DFT results

CoAu3 (Pm-3m) by PET-OMat-S (machine-learned potential) (remark: not the ground state) => GH 20.49 GPa, E_VRH 58.48 GPa, elastic stiffness coefficient c11 147.7 GPa, elastic stiffness coefficient c12 125.8 GPa, elastic stiffness coefficient c44 31.12 GPa, Poisson's ratio (Voigt–Reuss–Hill average) 0.427
trigonal Co7Pd2 (P-31m) by PET-OMat-S (machine-learned potential) => GH 85.63 GPa, E_VRH 218.5 GPa, elastic stiffness coefficient c11 297.3 GPa, elastic stiffness coefficient c12 108.3 GPa, elastic stiffness coefficient c13 79.53 GPa, elastic stiffness coefficient c33 331.9 GPa
monoclinic Sr2BiSbO6 (C2/m) by SevenNet-l3i5 (machine-learned potential) => GH 41.76 GPa, E_VRH 112.6 GPa, Poisson's ratio (Voigt–Reuss–Hill average) 0.348, vL (polycrystal) 5.232 km s⁻¹, isotropic aggregate VS 2.527 km s⁻¹, θD from elastic constants 340.7 K
rhombohedral MgSc2Te4 (R-3m) by rev-vdW-DF2 => GH 21.43 GPa, E_VRH 52.91 GPa, elastic stiffness coefficient c11 77.57 GPa, elastic stiffness coefficient c12 19.21 GPa, elastic stiffness coefficient c13 15.37 GPa